Computed values

Q: What does HSE06@PBE give for the (0001) face of corundum-type In2O3 (9.7 Å film)?
A: The electron affinity is 4.9 eV.
In experiments on In2O3 (Ia-3), the electron affinity is 4.5 eV.

Task: estimate the AM05 result for the (11-20) face of rhombohedral SbAs [R3m] (10.1 Å film).
Answer: electron affinity 4.4 eV

Task: estimate the HSE06@PBE result for a two-dimensional structure of orthorhombic ordered Sn0.5Ge0.5S [Pmc2_1] (3 layers) (remark: doubtful).
Answer: electron affinity 3.0 eV

Q: What does PBEsol give for the (10-10) face of trigonal LuF3 [P-3m1] (6.6 Å film)?
A: The electron affinity is 2.0 eV.

Q: What does LDA give for the (0001) face of beta-Ge3N4 [P6_3/m] (6.2 Å film)?
A: The electron affinity is 5.2 eV.

Q: What does r2SCAN give for the (010) face of monoclinic Be3MgO4 [Cm] (7.1 Å film)?
A: The electron affinity is 1.5 eV.

Task: estimate the optB86b-vdW result for the (110) surface of thortveitite-type In2Ge2O7 [C2/m] (10.6 Å film).
Answer: electron affinity 6.1 eV

Q: What does PBE give for the (11-20) surface of In2AlAs3 [P3m1] (8.5 Å film)?
A: The electron affinity is 4.0 eV.

Task: estimate the LDA result for the (11-20) face of hexagonal ordered MgS0.25Se0.75 [P-6m2] (8.9 Å film).
Answer: electron affinity 3.5 eV

Task: estimate the HSEsol result for the (001) face of B1 LiCl (5.1 Å film).
Answer: electron affinity 1.1 eV

Task: estimate the PBEsol result for a slab model of the (110) surface of SiO2 (about 12 Å thick).
Answer: electron affinity 3.9 eV

Q: What does PBEsol give for the (010) face of cerussite (PbCO3) [Pnma] (10.3 Å film)?
A: The electron affinity is 3.4 eV.

Task: estimate the LDA result for the (11-20) face of hexagonal ordered MgCl1.5Br0.5 [P-6m2] (10.8 Å film).
Answer: electron affinity 4.2 eV

Q: What does PBEsol give for the (11-20) surface of Y2CoAgSb2 [R3m] (4.6 Å film)?
A: The electron affinity is 3.4 eV.

Task: estimate the WC result for the (100) surface of In2GaNAs2 [Imm2] (3.9 Å film).
Answer: electron affinity 3.8 eV

Q: What does PBEsol give for the (001) face of γ-SnF2 [P4_12_12] (12.4 Å film)?
A: The electron affinity is 2.2 eV.

Task: estimate the r2SCAN result for the (010) surface of Sc2GeHfO7 [Cm] (13.2 Å film).
Answer: electron affinity 2.5 eV

Q: What does rVV10 give for the (110) face of α-LiFeO2-type InLiO2 (9.2 Å film)?
A: The electron affinity is 4.1 eV.

Task: estimate the LDA result for the (010) face of monoclinic Al2ScInO6 [P2_1/c] (10.3 Å film).
Answer: electron affinity 4.8 eV

Task: estimate the PBEsol result for the (010) face of beta-LiAsSe2 (13.5 Å film).
Answer: electron affinity 4.6 eV

Task: estimate the r2SCAN result for the (11-20) face of trigonal Pb3SSe2 [P-3m1] (4.3 Å film).
Answer: electron affinity 3.1 eV

Task: estimate the LDA result for the (010) face of double perovskite TiLa2MgO6 (11.1 Å film).
Answer: electron affinity 3.2 eV

Task: estimate the PBEsol result for the (010) face of monoclinic AlGa3N2P2 [Cm] (7.0 Å film).
Answer: electron affinity 3.8 eV

Q: What does HSE06 give for the (11-20) face of rhombohedral SnMgN2 [R3m] (5.1 Å film)?
A: The electron affinity is 4.6 eV.